We ran DFT-HSE06 on the (001) surface of monoclinic Ca2ScWO6 (P2_1/c) (Ca2O2 termination above 2 O, from the bulk band edges) and found that its ionization potential (IP) is 2.22 eV. When the (100) surface of orthorhombic LaCrOS2 (Pnma) (S termination above Cr, from the bulk band edges) is calculated with DFT-r2SCAN, the ionization potential (IP) is 5.51 eV.